{"compound": "amorphous-phase Ti48Si12N40", "system": "melt-quenched", "method": "PBEsol", "remark": "a learned potential made the glass", "typical distance from Si to the nearest Si [Å]": 2.39, "typical distance from Si to the nearest N [Å]": 2.83, "typical distance from Si to the nearest Ti [Å]": 2.55, "typical distance from N to the nearest N [Å]": 2.67, "typical distance from N to the nearest Ti [Å]": 1.97, "typical distance from Ti to the nearest Ti [Å]": 2.76}